With r2SCAN+rVV10, we obtain for a (30-1) slab of S6Sc3Y [P2_1/m, monoclinic] a surface energy γ of 0.73 J/m².

With r2SCAN+rVV10, we obtain for the (11-1) surface of Cd2Si2AsP3 [C2] a surface energy γ of 0.90 J/m².

With r²SCAN, we obtain for a (10-3) slab of CaLaMgO6Ta [P2_1, monoclinic] a surface energy γ of 1.40 J/m².

Calculations on a (110) slab of Cr2Mo [Fd-3m, cubic] (spin-restricted) with r2SCAN+rVV10 yield a surface energy γ of 3.65 J/m².

With r²SCAN, we obtain for a (111) slab of F7Rb2Ta [Pmmn, orthorhombic] a surface energy γ of 0.20 J/m².

Calculations on a (10-1) slab of Mg3Se2Te [C2/c, monoclinic] with r²SCAN yield a surface energy γ of 0.32 J/m².

Calculations on the (100) surface of SnSbSe [C2/m] with r2SCAN+rVV10 yield a surface energy γ of 0.20 J/m².

Calculations on the (001) surface of VMo4Si3 [I4/mcm] with r²SCAN yield a surface energy γ of 2.49 J/m².

With r²SCAN, we obtain for a (100) slab of Ag2GeS2Se [Cc, monoclinic] a surface energy γ of 0.15 J/m².

With r2SCAN+rVV10, we obtain for the (-111) surface of TlTeS [P1] a surface energy γ of 0.28 J/m².

With r²SCAN, we obtain for a (100) slab of B6Rb [Pm-3m, cubic] a surface energy γ of 1.03 J/m².

Calculations on a (11-24) slab of AlO3Si [P-31m, trigonal] with r2SCAN+rVV10 yield a surface energy γ of 1.92 J/m².

Calculations on the (105) surface of MgAg5Zn4 [P4/mmm] with r²SCAN yield a surface energy γ of 0.97 J/m².

Calculations on the (010) surface of Cs4RuO5 [C2] with r²SCAN yield a surface energy γ of 0.27 J/m².

Calculations on a (211) slab of Ga3Ta5 [I4/mcm, tetragonal] with r²SCAN yield a surface energy γ of 2.51 J/m².

With r²SCAN, we obtain for a (201) slab of CaLu2O4 [Pnma, orthorhombic] (remark: may be polar) a surface energy γ of 1.38 J/m².

With r²SCAN, we obtain for a (110) slab of Ga2S2Te [I4_1md, tetragonal] a surface energy γ of 0.51 J/m².

Calculations on a (111) slab of PdTi2W [Fm-3m, cubic] with r²SCAN yield a surface energy γ of 2.58 J/m².

Calculations on a (10-13) slab of Sb2TeY3 [P-3m1, trigonal] with r²SCAN yield a surface energy γ of 0.65 J/m².

With r²SCAN, we obtain for a (011) slab of GeO4Sr2 [P2_1/c, monoclinic] a surface energy γ of 0.91 J/m².

Calculations on the (10-4) surface of Sc6Se2S [P21/c] with r²SCAN yield a surface energy γ of 0.97 J/m².

Calculations on a (10-14) slab of LiSbTe2 [R-3m, rhombohedral] with r2SCAN+rVV10 yield a surface energy γ of 0.33 J/m².

With r2SCAN+rVV10, we obtain for a (110) slab of trirutile O6Ta2Zn a surface energy γ of 1.17 J/m².

Calculations on a (11-1) slab of BaO4 [C2/c, monoclinic] with r2SCAN+rVV10 yield a surface energy γ of 0.51 J/m².

Calculations on a (3-2-12) slab of B6GaO18Sr6Y [R-3, rhombohedral] with r²SCAN yield a surface energy γ of 0.93 J/m².

With r²SCAN, we obtain for a (001) slab of AsGeIr [Pmn2_1, orthorhombic] a surface energy γ of 1.63 J/m².

Calculations on a (10-12) slab of Ir2KO6 [P-31m, trigonal] with r²SCAN yield a surface energy γ of 0.49 J/m².

Calculations on a (211) slab of In2S3 [I4_1md, tetragonal] with r2SCAN+rVV10 (remark: perhaps lowered by a distortion) yield a surface energy γ of 0.51 J/m².

Calculations on the (11-20) surface of Lu3NiRhIn4 [P-6] (no spin) with r2SCAN+rVV10 yield a surface energy γ of 1.58 J/m².

With r²SCAN, we obtain for the (010) surface of Sb3SiSe6 [R3] (remark: perhaps lowered by a distortion) a surface energy γ of 0.13 J/m².

Calculations on a (101) slab of Ge4Nb5 [Pnma, orthorhombic] with PBEsol yield a surface energy γ of 1.72 J/m².

With r2SCAN+rVV10, we obtain for a (110) slab of cubic AlF3 a surface energy γ of 1.12 J/m².